| Compound | Space group | Functional | Compression modulus [GPa] |
|---|---|---|---|
| Hf3Mn | Cmcm | DFT-r2SCAN | 103 |
| BiCdO3 | R3 | DFT-r2SCAN | 134 |
| Nb2Ge | Pnma | DFT-r2SCAN | 188 |
| CoSi3 | P-3m1 | DFT-r2SCAN | 149 |
| KSrBi | Pnma | DFT-r2SCAN | 19 |
| MgZrTc4 | P63mc | DFT-r2SCAN | 207 |
| MgRuSe4 | P21/c | DFT-r2SCAN | 90 |
| zinc-blende BePo | F-43m | r²SCAN+rVV10 | 52 |
| Cr4O5S | P321 | r²SCAN+U | 196 |
| TlBi | P21/m | DFT-r2SCAN | 27 |
| LiCd3 | Pm-3m | DFT-r2SCAN | 46 |
| Ta5Mo4B2 | Cmmm | DFT-r2SCAN | 258 |